First-principles data

Ti at the Σ7 (21-30)[0001] symmetric tilt grain boundary in hcp Ru, substituting for Ru 2.3 Å from the boundary plane, one solute atom per 0.61 nm²; r2SCAN (remark: this method missed its lab check); segregation energy from a substitutional site in bulk Ru (negative if bound) -0.36 eV